DFT results

| Compound | Symmetry | System | Theory | Remark | Result | lab value |
|---|---|---|---|---|---|---|
| Cu6NBr3 | Fm-3m | - | PBE+D4 | - | calculated minimum direct band gap 0.610 eV | - |
| Ruddlesden-Popper ZrSr₂O₄ | I4/mmm, no. 139 | at 8 GPa | HSE06@PBE | - | calculated minimum direct band gap 5.286 eV | - |
| NiPdGe₂ | P2₁/m, no. 11 | - | PBEsol | - | V/N 14.5 Å^3/atom | - |
| B₃N₂P | Imm2, no. 44 | - | PBE | - | calculated band gap Eg 0.73 eV | - |
| BiMn₃O₈ | R-3m, no. 166 | - | r2SCAN | doubtful: the gap is so narrow that the bands may be crossed or inverted | calculated band gap Eg 0.11 eV | - |
| Al₃Ga₃Ni₂Pt₂ | Pm, no. 6 | - | PBE | - | V/N 15.3 Å^3/atom | - |
| Zn₃CuO₄ | C2/m, no. 12 | ε_biax = -0.5% in the (001) plane | r2SCAN | - | max. atomic spin moment ms 0.647 Bohr magnetons | - |
| Sn₂GeSi | R3m, no. 160 | -1.2% [11-20] uniaxial strain | WC | - | DOS within ~0.2 eV of EF 0.204 states/eV per atom; ⟨vF⟩ 5.228 10⁵ m/s | - |
| GeSiN2O | Cm | -1.5% biaxial strain in the (001) plane, other dimensions held | GLLB-SC | - | average electron effective mass 0.46 m₀ | - |
| BaZnO2 | P3121 | - | GLLB-SC | - | calculated minimum direct band gap 4.599 eV | - |
| MnCoB2 | P21/m | - | PBEsol | - | Mn-site bond length averaged over the 7 nearest neighbours 2.131 Å | - |
| NbTaRb₂O₆ | P4/mmm, no. 123 | applied [110]–[001] shear of +1.8% | PBE | - | mean nearest-neighbour distance 2.198 Å; d_min(Rb–first shell) 2.853 Å; maximum first-shell bond length around rubidium 2.902 Å | - |
| Mg₂Pb₄Se₄TeS | Amm2, no. 38 | - | RPBE | - | calculated minimum direct band gap 0.780 eV | - |
| Na₃Cl₂Br | I4/mmm, no. 139 | ε_biax = +1% in the (110) plane | PW91 | - | calculated band gap Eg 4.58 eV | - |
| Bi₅ZrGd₃ | P6₃/mcm, no. 193 | - | PBE+U | - | formation energy from the elements -0.67 eV per atom | - |
| ZrSi3O8 | C2 | - | optB88-vdW | doubtful | average electron effective mass 0.81 m₀ | - |
| InRbTe₂ | I4/mcm, no. 140 | - | HSE06+D3(BJ) | - | calculated minimum direct band gap 2.199 eV | - |
| TiC | Fm-3m | on the lattice of VC | optB86b-vdW | - | DOS within ~0.2 eV of EF 0.137 states/eV per atom | - |
| InYN₂ | R-3m, no. 166 | - | WC | - | average electron effective mass 0.17 m₀ | - |
| V₇Ta₃Ge₆ | P-62m, no. 189 | ε_biax = +4.5% in the (10-10) plane | PBE | - | V/N 15.9 Å^3/atom | - |
| 10H-ZnS | - | - | PBE | - | calculated band gap Eg 2.03 eV | ZnS (cubic, F-43m): band gap = 3.68 eV (298 K) |
| YSeH | P-6m2 | +1.5% biaxial strain in the (0001) plane, other dimensions held | GW (G₀W₀@LDA) | - | calculated minimum direct band gap 2.850 eV | - |
| zinc-blende SiGe | F-43m, no. 216 | - | AM05 | - | V/N 21.2 Å^3/atom | - |
| NiPtHf₂Ge₂ | P-4m2, no. 115 | ε_biax = +2% in the (001) plane | PBE | - | mean in-plane stress σ∥ (positive = tensile) 3.994 GPa | - |
| TiGa | P4/nmm | on the lattice of TiAl | r2SCAN | - | mean nearest-neighbour distance 2.826 Å; Ga-site bond length averaged over the 12 nearest neighbours 2.844 Å | - |
| VPO₃ | - | isolated sheet | r2SCAN | doubtful | ionisation energy 5.16 eV | - |
| AgS | F-43m, no. 216 | - | PBEsol | - | V/N 21.7 Å^3/atom | - |
| MoW₂Nb₂ | Cm, no. 8 | ε_biax = -3% in the (001) plane | PBEsol | - | V/N 15.8 Å^3/atom | - |
| Pt2GeSi | Pmc21 | +4.5% shear strain between [100] and [001] | PBE | - | mean nearest-neighbour distance 2.440 Å; d_min(Si–first shell) 2.403 Å; maximum first-shell bond length around silicon 3.021 Å | - |
| Fe₂SbPSe₆ | - | isolated sheet, +6% in-plane biaxial strain | r2SCAN+rVV10 | doubtful | electron affinity (EA) 4.42 eV | - |
| WZrO₂ | P-6, no. 174 | - | PET-OMat-S (machine-learned potential) | - | V/N 12.7 Å^3/atom | - |
| WPbSe₄ | P2/m, no. 10 | - | r2SCAN+rVV10 | - | DOS within ~0.2 eV of EF 0.323 states/eV per atom | - |